Simulation summary

r2SCAN gives Hf2Pt3Zn (#99) a mean interband ε″ (800–2500 nm) of 13. r2SCAN gives CaLaCo (#63) a La NQCC (absolute value) of 15.3 MHz, a maximum lanthanum nuclear quadrupole resonance (NQR) frequency of 3.26 MHz, an electric field gradient V_zz at Co of -1.89 ×10²¹ V/m², an EFG asymmetry parameter η at the Co site of 0.34, a Co NQCC (absolute value) of 19.2 MHz and a maximum cobalt nuclear quadrupole resonance (NQR) frequency of 4.06 MHz. r2SCAN+rVV10 shifted to the HSE06 gap predicts that Rb2ScInTe4 (#121) has an ordinary refractive index at 589 nm of 2.59 and a refractive index at 589 nm for light polarized along c of 2.94. r2SCAN predicts that Gd2Co3Si5 (#72) has a Si 3p orbital occupancy per atom of 2.8 and a Si 3p-band center vs. E_F (occupied states) of -3.80 eV. r2SCAN+rVV10 shifted to the HSE06 gap gives C12H17NO3 (#2) a refractive index (589 nm, 14° from c) of 1.53, a n(589 nm) at 40° from the a axis of 1.74 and a n(589 nm) at 51° from the a axis of 1.78. r2SCAN gives CrCmOS2 (#12) a mean Bader charge on chromium atoms of 1.48 e, an average Bader charge of Cm of 1.99 e, a mean Bader charge on oxygen atoms of -1.30 e and a mean Bader charge on sulfur atoms of -1.09 e. r2SCAN predicts that HfNbFeSi2 (C2/m) has a first-neighbor distance r(Fe–Si) of 2.22 Å, a first-neighbor distance r(Hf–Si) of 2.66 Å and a first-neighbor distance r(Nb–Si) of 2.66 Å. r2SCAN gives ordered Ti2In0.5Ga0.5C (#187) an imaginary part of the interband dielectric function at 3 eV of 15 and an imaginary part of the interband dielectric function at 5 eV of 11. r2SCAN+rVV10 shifted to the HSE06 gap gives SrHg2Cl6 (C2/m) a refractive index (589 nm, 3° from c) of 1.83, a RI at 589 nm (along b) of 1.89 and a 589 nm index of refraction with vibration direction approximately normal to (100) of 2.02. r2SCAN gives Sr2PdZn3 (#25) a K_0 of 44 GPa. r2SCAN predicts that LaMgNiAl (Amm2) has a real part of the dielectric function at 633 nm of -0.31 and an Im(ε) at 633 nm of 25. r2SCAN predicts that LiSrPdAs2 (I-4m2) has a R(450 nm) of 40 %, a R(550 nm) of 37 %, a R(633 nm) of 34 % and a R(650 nm) of 35 %. r2SCAN shifted to the HSE06 gap predicts that CoP2 (#14) has a long-wavelength refractive index of 4.48, an electronic part of the relative permittivity (ε_el) of 20.1, a real refractive index (589 nm) of 5.16, a long-wavelength refractive-index anisotropy of 0.235, a double refraction for 589 nm light of 0.498 and a direct-transition absorption onset at α = 1 × 10⁴ cm⁻¹ of 1.19 eV. r2SCAN gives Ta5W2 (#166) a CIELAB lightness L* of 76, a colour parameter a* of 0.00, a CIE 1976 b* coordinate of 0.00 and a metric chroma C*_ab of 1. r2SCAN predicts that Ti5Fe4Pt (#123) has a magnetic polarization J of 0.19 T and a spin polarization at E_F of 3 %. r2SCAN gives CrTa3S6 (#182) an on-site magnetic moment m_Cr of 2.89 μ_B.